Computed values

According to r2SCAN+rVV10, C<sub>18</sub>H<sub>22</sub>Cl<sub>4</sub>N<sub>10</sub>O<sub>3</sub>Re<sub>2</sub> (C2/m) has a mean Bader charge on rhenium atoms of 2.32 e, a mean Bader charge on carbon atoms of 0.40 e, a mean Bader charge on oxygen atoms of -0.93 e, a mean Bader charge on nitrogen atoms of -0.93 e, a mean Bader charge on hydrogen atoms of 0.13 e and a mean Bader charge on chlorine atoms of -0.63 e.